{"compound": "unsupported (111) nanosheet comprising 3 cationic layers of orthorhombic Pca21-ZrO2", "system": "Ps along c, 1 × (F⁻ adsorbed on the + face, F replacing O on the − face) per cell of area 46 Å²", "method": "r2SCAN+rVV10", "remark": "the same calculation in HSE06 missed its lab check; the k-mesh can miss a band edge", "ionization energy from the bulk VBM at the positive polar surface [eV]": 7.59, "ionisation potential from the bulk valence band maximum at the negatively polarised face [eV]": 7.27}
{"compound": "CO2(ads) → CO(ads) + O(ads) on Ir(111) at an O precoverage of 5.8 nm⁻²", "system": "supercell area of 1.03 nm²", "method": "harmonic transition-state theory on optB88-vdW//rev-vdW-DF2", "remark": "the same calculation in rev-vdW-DF2 missed its lab check on clean surfaces' barriers; the barrier may be too high, as the path starts above the reactants' lowest state", "log10 of the rate constant of the forward reaction in s⁻¹ at 200 °C": 0.9, "log10 of the rate constant of the forward reaction in s⁻¹ at 300 °C": 2.6, "log10 of the rate constant of the forward reaction in s⁻¹ at 400 °C": 3.9, "lg(k_rev/s⁻¹) at 300 °C, site-normalised, unit coverages": 2.8, "log10(sr) at 300 °C, with sr the reactive sticking coefficient without blocking by the layer": -8.9}
{"compound": "Ti at the Σ5 (210)[001] symmetric tilt grain boundary in bcc Mo", "system": "substituting on the most open Mo site, one solute atom per 0.89 nm²", "method": "r²SCAN", "remark": "this method missed its lab check", "E_seg relative to a substitutional site in bulk Mo (negative if bound) [eV]": 0.10}
{"compound": "H-terminated Si(001)-(2×1) with one subsurface P atom directly below the reaction site", "system": "reaction BH3(g) + H* → BH2* + H2(g) (exchange with a surface group; the two bonds swap partners) at a surface Si atom, 2.36 nm² supercell", "method": "rev-vdW-DF2//r2SCAN+rVV10", "remark": "not checked against measurements; a state may be no true minimum", "reaction energy excluding product desorption (separated reactants to adsorbed products) [eV]": -0.35, "desorption energy E_des (gaseous product) [eV]": 0.02}
{"compound": "amorphous-phase InGaZnO4", "system": "O atom (bonded to 1 In, 1 Ga and 1 Zn; 3.90 Å from the defect) at interstitial H (charge +1; as a hydroxyl; nearest metals Zn at 2.5 Å, Ga at 2.5 Å, In at 2.6 Å, Zn at 2.6 Å and In at 2.9 Å)", "method": "HSE06 on r2SCAN geometries", "remark": "such values missed their lab check; a learned potential made the glass; includes a lasting rearrangement of the glass; the sign means little, as η is near 1", "¹⁷O quadrupolar coupling constant C_Q [MHz]": 3.82}
{"compound": "gas-phase reaction Hf(nBu)Cl3 → HfCl3 + nBu", "method": "a collision-limit estimate on r2SCAN-D4//PBE0-D3(BJ)", "remark": "not checked against measurements", "log10(k∞,max/s⁻¹) at 200 °C": -12.1, "log10(k∞,max/s⁻¹) at 300 °C": -6.6, "log10(k∞,max/s⁻¹) at 400 °C": -2.7}
{"compound": "*Al(CH3)ClI → *Al(CH3)Cl + *I on the Al/Sc-terminated Al3Sc(111) facet", "method": "harmonic transition-state theory on optB88-vdW//rev-vdW-DF2", "remark": "the same calculation in rev-vdW-DF2 missed its lab check on barriers", "log10 of the rate constant of the forward reaction in s⁻¹ at 200 °C": 12.0, "log10 of the rate constant of the forward reaction in s⁻¹ at 300 °C": 12.1, "log10 of the rate constant of the forward reaction in s⁻¹ at 400 °C": 12.2, "lg(k_rev/s⁻¹) at 300 °C, site-normalised, unit coverages": 10.7, "log10 of the reactive sticking coefficient at 300 °C": 0.0}
{"compound": "amorphous In-Ga-Zn-O (In:Ga:Zn = 3:2:1)", "system": "H atom (of a hydroxyl; nearest O at 0.973 and 2.28 Å; its O has Ga at 2.02 Å (which has 5 O), Zn at 2.19 Å (5 O), In at 2.34 Å (4 O)) at interstitial H (charge -1; as a hydroxyl; nearest metals Zn at 2.6 Å, Ga at 2.6 Å, In at 2.8 Å, Ga at 2.9 Å and Zn at 3.3 Å)", "method": "LAK on r2SCAN geometries", "remark": "such values missed their lab check, which had only other elements; a learned potential made the glass; metals trap two of the electrons, and in HSE06 such forms are almost never as stable as charge +1; includes a lasting rearrangement of the glass", "C_Q (e²qQ/h) of ²H [MHz]": 0.278, "quadrupolar asymmetry": 0.01}